We ran PBE+D3(BJ) on ordered WSe0.25Te1.75 (Pm) and found that its lattice constant a is 6.198 Å, its lattice constant b is 3.461 Å, its lattice constant c is 13.52 Å, its density is 9.783 g/cm³, its mean distance to the nearest neighbour is 2.721 Å and its β of the conventional cell is 91.87 °.